First-principles data

crystal & space group & case & method & result \\
\hline
MnIr0.5Rh0.5 & Pm-3m & random alloy & DFT (r2SCAN) & mean nearest neighbour distances (Mn–Ir) 2.63 Å; mean nearest neighbour distances (Mn–Rh) 2.62 Å \\
Ge0.233In0.767Te & Fm-3m & random alloy & r²SCAN+rVV10 & mean nearest neighbour distances (Ge–Te) 3.02 Å; mean nearest neighbour distances (In–Te) 3.09 Å \\
Ba0.938Ru0.062O & Fm-3m & random alloy & DFT (r2SCAN) & mean nearest neighbour distances (Ba–O) 2.77 Å; mean nearest neighbour distances (Ru–O) 2.57 Å \\
CdZnSe (Cd content 88.6%) & F-43m & random alloy & r²SCAN+rVV10 & mean nearest neighbour distances (Cd–Se) 2.64 Å; mean nearest neighbour distances (Zn–Se) 2.47 Å \\
In0.75V0.25N & P63mc & random alloy & DFT (r2SCAN) & mean nearest neighbour distances (In–N) 2.17 Å; mean nearest neighbour distances (V–N) 1.99 Å \\
V0.25Ti0.75B2 & P6/mmm & random alloy & DFT (r2SCAN) & mean nearest neighbour distances (V–B) 2.35 Å; mean nearest neighbour distances (Ti–B) 2.36 Å \\
CdGe0.25Si0.75As2 & I-42d & random alloy & r²SCAN+rVV10 & mean nearest neighbour distances (Ge–As) 2.43 Å; mean nearest neighbour distances (Si–As) 2.36 Å \\
Mn0.5Rh0.5Sn2 & I4/mcm & random alloy & DFT (r2SCAN) & mean nearest neighbour distances (Mn–Mn) 2.73 Å; mean nearest neighbour distances (Mn–Rh) 2.74 Å; mean nearest neighbour distances (Mn–Sn) 2.87 Å; mean nearest neighbour distances (Rh–Rh) 2.95 Å; mean nearest neighbour distances (Rh–Sn) 2.83 Å \\
MoS1.273Te0.727 & R3m & random alloy & r²SCAN+rVV10 & mean nearest neighbour distances (Mo–S) 2.41 Å; mean nearest neighbour distances (Mo–Te) 2.71 Å \\
MgSe0.111S0.889 & F-43m & random alloy & r²SCAN+rVV10 & mean nearest neighbour distances (Mg–Se) 2.54 Å; mean nearest neighbour distances (Mg–S) 2.45 Å \\
ZnAl0.75Ga1.25O4 & Fd-3m & random alloy & DFT (r2SCAN) & mean nearest neighbour distances (Al–O) 1.92 Å; mean nearest neighbour distances (Ga–O) 1.98 Å \\
Ag0.367Cu0.633AlO2 & R-3m & random alloy & DFT (r2SCAN) & mean nearest neighbour distances (Ag–O) 2.05 Å; mean nearest neighbour distances (Cu–O) 1.90 Å \\